Q: What does vdW-DF-cx give for chromium(IV) oxide (space group R3m, No. 160)?
A: The elastic constant C33 is 54.73 GPa, the elastic constant C44 is 15.29 GPa and the Poisson's ratio (Hill average) is 0.251.

Task: estimate the DFT (PBEsol) result for ordered Ga₀.₅Al₀.₅P (space group P3m1, No. 156) (under biaxial strain of +2% in the (0001) plane).
Answer: volume 20.9 Å³ per atom

Q: What does mBEEF give for Ta₂Mo₅ (space group R3̄m, No. 166) (remark: doubtful: it includes the strain energy of another functional's geometry)?
A: The formation energy is -0.14 eV per atom.

Q: What does r2SCAN+rVV10 give for rhombohedral graphite (carbon) (space group R3̄m, No. 166) (uniaxially strained by +2% along [0001])?
A: The lattice constant a is 2.458 Å, the lattice constant c is 10.23 Å, the density is 2.237 g/cm³, the mean distance to the nearest neighbour is 1.419 Å, the shortest distance from C to its first shell of neighbours is 1.419 Å and the longest distance from C to its first shell of neighbours is 1.419 Å.
Experimentally, unstrained C (phase not stated) has a density of 2.25 g/cm³. Experimentally, unstrained C (rhombohedral graphite, R-3m) has a = 2.46, c = 10.061 Å (hexagonal axes, X-ray diffraction).

Task: estimate the DFT (PBEsol) result for ZrSiS₄ (space group I4₁/amd, No. 141).
Answer: bulk modulus 89 GPa

Q: What does evGW0@PBEsol give for SrWO4 (space group I41/amd) (on the lattice of BaWO4)?
A: The calculated band gap is 7.17 eV.

Task: estimate the hybrid DFT (HSE06) result for Cu₄Al₃ (space group R3, No. 146).
Answer: density of states within about 0.2 eV of the Fermi level 0.217 states/eV per atom

Task: estimate the HSE06+D3(BJ) result for HfZrSnS₃Se₃ (space group Cm, No. 8).
Answer: calculated smallest direct gap 1.634 eV and median energy of the optical transitions 5.020 eV

Task: estimate the hybrid DFT (HSE06) result for Ru2CoPt4Ti (space group P4/mmm) (remark: not the ground state; doubtful; without LO-TO splitting).
Answer: highest zone-center phonon 268 cm⁻¹

Task: estimate the HSE06+D3 result for carbon dioxide (space group P4₂/mnm, No. 136) (pressure: 4 GPa).
Answer: lowest optical phonon at the zone centre (negative if imaginary) 134.8 cm⁻¹

Q: What does DFT (PBEsol) give for Hf₅AlRh₄ (space group P4/mmm, No. 123) (pressure: 3 GPa)?
A: The volume is 16.8 Å³ per atom.

Q: What does MACE-MPA-0 (machine-learned potential) give for Ti₅TaSb₂ (space group P4̄m2, No. 115)?
A: The bulk modulus is 146 GPa.

Q: What does DFT (LDA) give for a 2D form of aluminium monoselenide (remark: without LO-TO splitting)?
A: The highest zone-center phonon is 462 cm⁻¹.

Q: What does DFT (PBEsol) give for CaLaGdCu₆ (space group P6/mmm, No. 191)?
A: The lattice constant a is 7.313 Å, the lattice constant c is 7.311 Å, the density is 7.038 g/cm³ and the mean distance to the nearest neighbour is 2.631 Å.

Task: estimate the DFT (r2SCAN) result for stannite copper cadmium germanium selenide (under biaxial strain of -4.5% in the (100) plane).
Answer: energy relative to the unstrained cell 21.45 meV/atom and mean in-plane stress, positive in tension -3.310 GPa

Task: estimate the DFT (PBEsol) result for cobalt(II) pyrophosphate (space group P2₁/c, No. 14).
Answer: largest spin moment on one atom 2.611 μB